gas-phase reaction TaO(OMe)3 → TaO(OMe)2 + OMe / PBE0-D3(BJ) / initial-state Ta-O bond length for the ligand that is lost: 1.887 Å / total Mayer-Wiberg bond order to the leaving ligand: 0.94 / relaxed force constant of the breaking bond: 415 N/m / Bader charge of the leaving ligand in the reactant: -0.60 e / electronic bond dissociation energy without fragment relaxation: 494 kJ mol⁻¹
AlN(10-10), with one OH on each top Al and one H on each top N, reaction O-H* + SiMe3(NMe2) → O-SiMe3* + HNMe2 (first ligand exchange), 0.93 nm² cell / rev-vdW-DF2//r²SCAN+rVV10 (remark: r2SCAN+rVV10 missed its lab check on barriers) / activation energy from the adsorbed state: 0.93 eV / transition state energy with respect to the isolated reactants: 0.27 eV / ΔE‡_rev (adsorbed products): 1.33 eV / overall barrier height, largest energy difference between any state and a later, higher one, counting desorption: 0.93 eV
Rh(111) (clean surface), surface Rh atom (bonded to 9 Rh, and to Si of the adsorbate; 0.1 Å above the adsorbate-free surface's top heavy atom; one of 2 alike) beside intact adsorbed SiCl2, surface concentration Γ = 1.01 nm⁻² / r²SCAN+rVV10 (remark: at best metastable, as a reacted form is lower) / shortest Rh–Rh bond length: 2.62 Å / longest Rh–Rh bond length: 2.81 Å / Rh–Si bond length to the adsorbate: 2.26 Å
perovskite-structured BaSnO3, (001) epitaxial film at a biaxial misfit strain of -1%, P4/mmm phase / r²SCAN+rVV10 (remark: not checked against measurements; functionals give different space groups) / energy of the strained cell relative to the stress-free cell: 15.3 meV per formula unit / average biaxial stress (+ tensile, − compressive): -3.6 GPa
Sb at the Σ9 (221)[1-10] symmetric tilt grain boundary in fcc Cu, substituting for Cu 2.2 Å from the boundary plane, one solute atom per 0.77 nm² / r2SCAN (remark: this method missed its lab check) / solute segregation energy, referenced to a substitutional site in bulk Cu (negative values favour segregation): -0.25 eV
beta-SiC, iodine substituting for carbon (IC), net charge +3 e / r2SCAN / radial distance R of the 4 nearest Si atoms from I: 2.40 Å / longitudinal force constant ΦL(I–Si) for the 4 Si atoms nearest to I: 10.0 eV/Å²
IrAl in Pm-3m, No. 221, isolated [111] wire in vacuum, 0.81 nm in diameter,, wire stoichiometry Al10Ir10, 20 atoms in the 1D unit cell, temperature 300 K, axial current flow / PBEsol + non-self-consistent spin-orbit coupling on rescaled r²SCAN geometries (remark: not checked against measurements) / ballistic conductance at -0.2 eV relative to the Fermi level: 3.14 G₀ / ballistic conductance at -0.1 eV relative to the Fermi level: 2.79 G₀ / ballistic conductance at +0.1 eV relative to the Fermi level: 2.87 G₀ / ballistic conductance at +0.2 eV relative to the Fermi level: 1.75 G₀
monoclinic Ga2O3, oxygen vacancy (VO), O site type: 4 × Ga at mean 2.01 Å, spin polarization 0 μB at q = +2 and 1 μB at q = +1, metastable minimum used for q = +1 / HSE06 (remark: one charge is never the lowest (negative U); such values missed their lab check) / ΔE_rel at q = +2, initial geometry q = +1: 1.05 eV / HR factor, q = +2, starting at the q = +1 geometry: 30 / effective phonon energy at charge +2, +2/+1 configuration coordinate: 28 meV / effective phonon energy at charge +1, +2/+1 configuration coordinate: 22 meV
a free-standing (010) film of 2 cation layers cut from polar orthorhombic (Pca21) Hf0.5Zr0.5O2, polar axis c, Hf and Zr in alternate planes, with 2 × (O replaced by 2 F) on each face per 27 Å² cell / r²SCAN+rVV10 (remark: not checked against measurements; it may have no barrier to the lower form; only metastable) / layer-resolved ECoN averaged over both slab faces, cation layer 1 from the surface: 6.3
monoclinic HfO2 in P2_1/c, No. 14, copper substituting for hafnium (CuHf), charge +1, spin 1, about C1 symmetry, nucleus: O with 2 Hf at 2.06 to 2.09 Å and 1 O at 2.30 Å, 2.71 Å from the atom with the most spin / r²SCAN on HSE06 geometries (remark: a lower, rearranged state exists; the ground state is unsure) / ¹⁷O quadrupolar coupling constant CQ: -11.3 MHz / Voronoi spin population of the atom: 0.699 electrons
a-TiO2 (4.1 OH/nm²), reaction pyridine → C5H5N(H)* (in which the surface's O-H bond parts, with what it took from the surface in brackets), in-plane cell area 1.46 nm², pressure of the gas 10 Pa / transition-state theory on optB88-vdW//r²SCAN+rVV10 (remark: r2SCAN+rVV10 missed its lab check on sticking probabilities; no saddle was found; one patch of a glass that a learned potential made) / log10 of the forward turnover frequency in s⁻¹ at 250 °C, neglecting the reverse reaction: 4.4
a single Co adatom on bare TaC(100), unreacted with the surface / RPBE (remark: the same calculation in r2SCAN+rVV10 missed its lab check) / −E_ads, relative to the free atom (positive for stable adsorption): 2.66 eV
gaseous ZrCp(NMe2)2⁻, anion of: (cyclopentadienyl)bis(dimethylamido)zirconium / ωB97M-V//ωB97X-D3(BJ) (remark: a ground state's spin is unsure; more diffuse functions might bind the anion more; the ion is at best metastable) / ground state multiplicity M: 1
WF2 adsorbed on Si-terminated tetragonal WSi2(112) / RPBE//rev-vdW-DF2 (remark: the same calculation in rev-vdW-DF2 missed its lab check; some starts fell apart, so it may be short-lived) / formation energy, ΔE_form, using solid W, HF gas and H2 gas as references: -1.03 eV
amorphous In-Ga-Zn oxide (In:Ga:Zn = 1:1:4), O atom (bonded to 1 In, 1 Ga and 2 Zn; 3.41 Å from the defect) at an O vacancy holding one H (charge +1; as H on metal; the missing O was bonded to 1 In, 1 Ga and 1 Zn; nearest metals In at 1.8 Å, Zn at 2.5 Å, Ga at 2.6 Å, In at 3.2 Å and Zn at 3.4 Å) / HSE06 on r²SCAN geometries (remark: such values missed their lab check; a learned potential made the glass) / electric quadrupole coupling constant C_Q of the O-17 nucleus: -2.85 MHz
gas-phase dissociation SiF2(OtBu)⁻ → SiF2 + OtBu⁻ / ωB97M-V//ωB97X-D3(BJ) (remark: not checked against measurements) / energy of dissociation at 0 K: 3.07 eV